Computed values

- the gas-phase abstraction Ti(CH3CH(CH3)O)4 + OH → Ti(CH3CH(CH2)O)(CH3CH(CH3)O)3 + H2O: ωB97X-D3(BJ) Hirshfeld charge of Ti in the first product 0.60 e, O–H internuclear separation for the new bond in the second-listed product 0.96 Å, Mayer bond order between the newly bonded O and H atoms in the second product 1.00, net charge on O in the second product from Hirshfeld population analysis -0.33 e
- the gas-phase abstraction Ti(CH3)2Cp2 + H → Ti(CH2)(CH3)Cp2 + H2: ωB97X-D3(BJ) Hirshfeld charge of Ti in the first product 0.31 e, length of the hydrogen–hydrogen bond formed in the second reaction product 0.76 Å, Mayer bond order of the newly formed hydrogen–hydrogen bond in the second product 1.00